{"compound": "tavorite LiFe(PO4)F", "system": "start: r²SCAN", "method": "spin-polarised G₀W₀@r2SCAN (with PBEsol+U's spin-orbit coupling added)", "r2SCAN+G0W0 band gap with SOC [eV]": 4.14, "conduction band edge spin splitting (r2SCAN+G0W0 with SOC) [eV]": 0.00, "energy of the lowest unoccupied d level above the conduction band minimum (G0W0 on r2SCAN, with SOC) [eV]": 0.00}
{"compound": "RbSbSe3", "space_group": "P-1, no. 2", "method": "optB86b-vdW", "net magnetic moment μ [Bohr magnetons per atom]": 0.00}